## orthorhombic CsAuZnSe2 [Cmme]
PBEsol results
remark: without LO-TO splitting
highest optical phonon frequency at Γ: 230 cm⁻¹

## hexagonal U2Co3Al [P6_3/mmc]
SevenNet-0 (machine-learned potential) results
remark: without LO-TO splitting
highest optical phonon frequency at Γ: 383 cm⁻¹

## monoclinic C4H3N3 [Pc], at 3 GPa
HSE06+D3(BJ) results
remark: without LO-TO splitting
highest optical phonon frequency at Γ: 3316 cm⁻¹

## monoclinic CsInAs [C2/m]
PBEsol results
remark: without LO-TO splitting
highest optical phonon frequency at Γ: 180 cm⁻¹

## hexagonal Nb4AlGeC2 [P-6m2]
PBEsol results
remark: without LO-TO splitting
highest optical phonon frequency at Γ: 640 cm⁻¹

## rhombohedral Pb3CdTe4 [R-3m]
GFN1-xTB (tight binding) results
remark: without LO-TO splitting
highest optical phonon frequency at Γ: 162 cm⁻¹

## triclinic ordered Zn0.5Cd0.5GeP1.5As0.5 [P1]
MACE-MPA-0 (machine-learned potential) results
remark: without LO-TO splitting
highest optical phonon frequency at Γ: 337 cm⁻¹

## rhombohedral Li4ZnP2 [R-3m]
MACE-MPA-0 (machine-learned potential) results
remark: without LO-TO splitting
highest optical phonon frequency at Γ: 397 cm⁻¹

## tetragonal La2Pd4P3 [I-4m2]
HSE06 results
remark: without LO-TO splitting
highest optical phonon frequency at Γ: 370 cm⁻¹

## V5CrFe4 [P4/mmm]
PBEsol results
remark: doubtful; without LO-TO splitting
highest optical phonon frequency at Γ: 330 cm⁻¹

## tetragonal AgRbLi2Te2 [P4mm]
r2SCAN results
remark: without LO-TO splitting
highest optical phonon frequency at Γ: 392 cm⁻¹

## CaGe2S3 [P-3m1]
PBEsol results
remark: without LO-TO splitting
highest optical phonon frequency at Γ: 278 cm⁻¹

## rhombohedral RhCu5 [R32]
PET-OMat-S (machine-learned potential) results
remark: without LO-TO splitting
highest optical phonon frequency at Γ: 247 cm⁻¹

## CaCoSb2 [P4/nmm]
MACE-MPA-0 (machine-learned potential) results
remark: without LO-TO splitting
highest optical phonon frequency at Γ: 207 cm⁻¹

## CdMg7S6Se2 [P3m1]
PBEsol results
remark: without LO-TO splitting
highest optical phonon frequency at Γ: 400 cm⁻¹

## tetragonal W2MoGa2 [P4/mbm]
PET-OMAD-S (machine-learned potential) results
remark: without LO-TO splitting
highest optical phonon frequency at Γ: 315 cm⁻¹